Compound; Space group; System; Method; Remark; Result
α-quartz SiO₂; -; N_O–Cuᵢ center, charge +1, spin 1/2, about C1 symmetry, nucleus: O with 2 Si at 1.64 to 1.67 Å and 1 Cu at 2.20 Å, 2.2 Å from the atom with the most spin; PBEsol on HSE06 geometries; the sign means little, as η is near 1; quadrupole coupling eQVzz/h of ¹⁷O -4.43 MHz
hydroxylated monoclinic HfO2(-111), with 2.3 terminal OH and 2.3 bridging OH per nm²; -; "O atom (bonded to C, and to Hf of the surface; O-C 1.17 Å, O-surface Hf 2.49 Å; one of 2 alike) of intact adsorbed W(CO)6, coverage 0.76 per nm²"; PBEsol ΔSCF on r2SCAN+rVV10 geometries; "its lab check passed, but had no case like this; a bond of the surface opens"; "core-level O 1s binding energy (from the vacuum level of the adsorbate-free surface, calibrated to one measured line) 538.12 eV; core-level O 1s binding-energy shift (relative to the substrate's own line) 2.77 eV"
clean (111) surface of iridium; -; "C atom (bonded to 2 H and 2 C; C-C 1.51 to 1.52 Å) of intact adsorbed BuSH, coverage = 0.98/nm2"; r2SCAN ΔSCF on r2SCAN+rVV10 geometries; not checked against measurements; "core-level C 1s binding-energy shift (relative to C bonded to 2 H and 2 C in gaseous BuSH, 1.52 and 1.53 Å from its heavy neighbours, after adding the adsorbate-free surface's work function) -0.78 eV; initial-state part of the C 1s shift (relative to C bonded to 2 H and 2 C in gaseous BuSH, 1.52 and 1.53 Å from its heavy neighbours, after adding the adsorbate-free surface's work function) 1.46 eV; final-state (screening) part of the C 1s shift (relative to C bonded to 2 H and 2 C in gaseous BuSH, 1.52 and 1.53 Å from its heavy neighbours, after adding the adsorbate-free surface's work function) -2.24 eV"
amorphous In-Ga-O with In:Ga = 1:1; -; O atom (bonded to 2 In and 1 Ga at 1.88 to 2.09 Å), defect-free, melt-quenched sample 1; HSE06 on r2SCAN geometries; "such values missed their lab check; a learned potential made the glass; the sign means little, as η is near 1"; quadrupole coupling C_Q of ¹⁷O 5.27 MHz
N-adatom 2×2 surface of InN(0001), covered with H; -; reaction H* + H* → H2(g) (recombinative desorption) at an adatom and the nearest rest atom (N-H and In-H), 1.30 nm² simulation cell; rev-vdW-DF2//r2SCAN+rVV10; not checked against measurements; reaction energy (to the adsorbed products, before desorption) 2.24 eV
SiC; F-43m; slip by 1/6[11-2] on (111), in the glide set, with 2×10²⁰ free holes per cm³; r2SCAN; -; slip vector length 1.778 Å
ligand exchange between [SiO(OH)₃]⁻ and C₆H₆O₂ yielding [Si(C₆H₄O₂)(OH)₃]⁻ and H₂O in aqueous solution; -; ligand, in any protonation state: catecholate; r2SCAN-D4/SMD//B3LYP-D4 with 12 explicit outer waters; not checked against measurements, and ωB97M-V/SMD's mean absolute error on binding constants is 1.8 log units; log10 of the equilibrium constant at 25 °C -0.5
In-Ga-Zn oxide (amorphous, 3:1:2 metal atomic ratio); -; "O atom (bonded to 1 In and 3 Zn; 3.10 Å from the defect) at an O vacancy (charge +2; the missing O was bonded to 1 In, 1 Ga and 2 Zn; nearest metals Ga at 1.9 Å, In at 2.4 Å, Zn at 2.4 Å, Zn at 2.9 Å and Zn at 3.0 Å)"; r2SCAN; "not checked against measurements; a learned potential made the glass; includes a lasting rearrangement of the glass; without the cell's charged background, about 0.2 eV higher per unit of positive charge; with the core hole its sign may differ"; "initial-state O 1s binding-energy shift (relative to its element's mean in the defect-free film) 0.25 eV; initial-state O 1s binding-energy shift (relative to the same atom without the defect) 0.13 eV"
amorphous In-Ga-Zn oxide (In:Ga:Zn = 2:2:1); -; O atom (bonded to 1 In and 2 Ga at 1.88 to 2.08 Å), defect-free, quenched sample 7; HSE06 on r2SCAN geometries; "such values missed their lab check; a learned potential made the glass"; quadrupole coupling C_Q of ¹⁷O 3.57 MHz
the reaction C2H5* → C2H4* + H* on Si-terminated NiSi2(111); -; -; RPBE//rev-vdW-DF2; not checked against measurements; reaction energy (each species adsorbed separately) 0.65 eV
reaction of Ru(CH₂CHCHCH₂)* with O* forming Ru* and CH₂CHCHCH₂O* on Ru(0001); -; -; r2SCAN+rVV10//rev-vdW-DF2; the same calculation in rev-vdW-DF2 missed its lab check; activation barrier from the separately adsorbed reactants 2.38 eV
amorphous Ga-Zn-O with Ga:Zn = 1:5; -; "Ga atom (neighbours O at 1.85, 1.86 and 1.87 Å; nearest metal Zn at 3.05 Å; 1.67 Å from the defect) with the most spin in its sphere at an O vacancy (charge +1; the missing O was bonded to 1 Ga and 2 Zn; nearest metals Ga at 1.7 Å, Zn at 1.9 Å, Zn at 2.0 Å, Ga at 3.1 Å and Zn at 3.2 Å)"; HSE06 on r2SCAN geometries; "a learned potential made the glass; this form is never the stable one in HSE06"; "net s spin on the atom (in its PAW sphere) 0.076 electrons; net p spin on the atom (in its PAW sphere) 0.097 electrons; net d spin on the atom (in its PAW sphere) 0.009 electrons"
hydroxyl-covered (0001) face of alpha-Al₂O₃ bearing 15.3 bridged OH groups per square nanometre; -; "O atom (in C10H14IrO4; bonded to C and Ir; O-C 1.29 Å, O-Ir 2.05 Å) of the adsorbed product of the step O-H* + Ir(acac)3 → O-Ir(acac)2* + Hacac, coverage = 0.73/nm2"; HSE06 ΔSCF on r2SCAN+rVV10 geometries; "its lab check passed, but had no case like this; the product may have lower forms"; "core-level O 1s binding energy (from the vacuum level of the adsorbate-free surface, calibrated to one measured line) 535.75 eV; core-level O 1s binding-energy shift (relative to the substrate's own line) 1.60 eV"
a-InGaZnO₄ obtained at a quenching rate of 3 K ps⁻¹; -; "O atom (bonded to 2 In and 1 Ga; 3.22 Å from the defect) at an O vacancy (charge 0; the missing O was bonded to 2 In and 1 Zn; nearest metals Zn at 1.6 Å, In at 1.9 Å, In at 1.9 Å, Ga at 3.3 Å and Zn at 3.6 Å)"; HSE06 on r2SCAN geometries; "such values missed their lab check; a learned potential made the glass"; quadrupole coupling C_Q of ¹⁷O 6.01 MHz
Ti_6 cluster on 1L-MoS₂; -; before reaction with the surface; rev-vdW-DF2; "the same calculation in r2SCAN+rVV10 missed its lab check; rests on an intact structure that is metastable against reacting with the surface"; energy of the heaped or upright form less the flat-lying form -0.07 eV
In-Ga-Zn oxide (amorphous, 5:1:6 metal atomic ratio); -; "O atom (neighbours Ga at 1.84 Å (which has 4 O), Zn at 1.93 Å (4 O), In at 2.10 Å (3 O); 3.16 Å from the defect) at an O vacancy holding two H (charge +1; as one H on metal and a hydroxyl; the missing O was bonded to 2 In and 1 Ga; nearest metals Ga at 1.9 Å, In at 2.4 Å, In at 2.5 Å, Zn at 3.2 Å and Zn at 3.7 Å)"; r2SCAN; "not checked against measurements; a learned potential made the glass; this form is never the stable one in HSE06"; "isotropic ¹⁷O hyperfine coupling -76.0 MHz; principal ¹⁷O hyperfine value (smallest in size) -67.0 MHz; principal ¹⁷O hyperfine value (middle in size) -67.0 MHz; principal ¹⁷O hyperfine value (largest in size) -95.0 MHz"